DFT results

Task: estimate the hybrid DFT (HSE06) result for the (110) surface plane of tetragonal Pt3Ni5 in P4/mmm (d_slab = 3.8 Å).
Answer: magnetization M 0.76 μ_B/atom